DFT results

crystal	space group	case	method	remark	result
monoclinic MgC$_2$	No. 12	-	HSE06+BSE	-	binding energy of the lowest direct exciton 0.871 eV; energy of the lowest bright exciton 4.303 eV; refractive index at 589 nm with excitons 2.241
cubic Ti$_6$RhPd	No. 200	keeping the V$_6$RhPd lattice	HSE06	-	shear modulus (Hill average) 33.94 GPa; Young's modulus (Hill average) 98.06 GPa; elastic constant C11 354.5 GPa; elastic constant C12 263.6 GPa; elastic constant C44 27.89 GPa; Poisson's ratio (Hill average) 0.444
orthorhombic Pt$_6$Cu$_2$Zn	No. 69	keeping the Au$_6$Cu$_2$Zn lattice	r²SCAN	-	bulk modulus 122 GPa
Li2SiTe3	Imm2	-	MACE-MPA-0 (machine-learned potential)	doubtful: the cell is unstable against strain in DFT	shear modulus (Hill average) 7.47 GPa; Young's modulus (Hill average) 19.94 GPa; Poisson's ratio (Hill average) 0.335; longitudinal speed of sound in a polycrystal 2.780 km/s; transverse speed of sound in a polycrystal 1.385 km/s; elastic Debye temperature 148.6 K
tetragonal Ga$_3$AsBi$_2$	No. 123	-	PBEsol	-	density of states within about 0.2 eV of the Fermi level 0.451 states/eV per atom; shear modulus (Hill average) 19.06 GPa; Young's modulus (Hill average) 51.63 GPa; elastic constant C11 96.69 GPa; elastic constant C12 44.42 GPa; elastic constant C13 46.52 GPa
Co2Pt2NiAl5	Amm2	+2.4% uniaxial strain along [010]	r²SCAN	-	density of states within about 0.2 eV of the Fermi level 0.398 states/eV per atom; spin polarisation near the Fermi level -8.94 %
cubic Ru$_2$NiAl	No. 225	-	PET-OMat-S (machine-learned potential)	-	energy of formation -0.16 eV/atom
orthorhombic Y$_3$Lu$_3$Al$_2$N	No. 42	-	r²SCAN	without LO-TO splitting	top optical phonon 412 cm-1
orthorhombic CuC$_2$N$_3$	No. 62	-2% biaxial strain parallel to (001)	PBEsol	-	energy relative to the unstrained cell 1.284 meV/atom; mean in-plane stress, positive in tension -0.535 GPa
triclinic C$_7$H$_9$NO$_6$S	No. 2	-	LC-ωPBE	-	theoretical smallest direct gap 9.583 eV
rhombohedral CdZnSSe	No. 160	strained +1.12% in shear between [1$\bar{1}$00] and [0001]	Stillinger-Weber (force field)	-	energy relative to the unstrained cell 0.297 meV/atom; shear stress 0.363 GPa
monoclinic Cd$_6$S$_2$Se$_3$Te	No. 8	+0.8% biaxial strain parallel to (001)	HSE06	-	volume 29.0 Å³/atom
trigonal SrTlO$_6$Br	No. 149	-	HSE06	-	shear modulus (Hill average) 35.95 GPa; Young's modulus (Hill average) 94.74 GPa; elastic constant C11 185.7 GPa; elastic constant C12 110.0 GPa; elastic constant C13 43.38 GPa; elastic constant C33 94.57 GPa
triclinic C$_7$H$_6$N$_4$Se$_3$	No. 2	-	rVV10	doubtful	hole mass (harmonic mean over directions) 4.354 m_e
triclinic C$_2$H$_9$N$_5$S$_7$	No. 2	-	rVV10	-	theoretical band gap 0.52 eV
tetragonal Y$_2$Cu$_2$In	No. 127	uniaxial [110] strain of +0.8%	SG4	-	volume 20.6 Å³/atom
tetragonal La$_2$Rh$_4$FeAs$_3$	No. 115	-	HSE03	-	volume 18.1 Å³/atom
orthorhombic HfCr$_2$N	No. 71	-	r²SCAN	-	density of states within about 0.4 eV of the Fermi level 0.787 states/eV per atom; spin polarisation near the Fermi level 3.55 %; largest spin moment on one atom 3.001 μB; energy relative to the Cmmm order 22.07 meV/atom
orthorhombic GaAl$_2$BAs$_4$	No. 44	-	PBEsol	-	density of states within about 0.2 eV of the Fermi level 0.419 states/eV per atom
hexagonal HfAuGa	No. 189	-	HSE06	-	volume 18.2 Å³/atom
FeNiCl6	P-31m	-	rev-vdW-DF2	-	density of states within about 0.2 eV of the Fermi level 0.987 states/eV per atom; spin polarisation near the Fermi level -54.86 %; largest spin moment on one atom 1.594 μB
trigonal Li$_2$SnF$_6$	No. 150	-1% biaxial strain parallel to (10$\bar{1}$0)	evGW0@r2SCAN	doubtful: the cell may not be fully relaxed	theoretical band gap 10.70 eV
cubic In$_4$Sn$_4$SbP$_3$	No. 215	-	PBEsol	-	theoretical band gap 0.00 eV
GaB3N2P2	-	sheet, +2% uniaxial strain in its plane, at right angles to a shortest lattice vector	LAK	doubtful	ionization energy 5.32 eV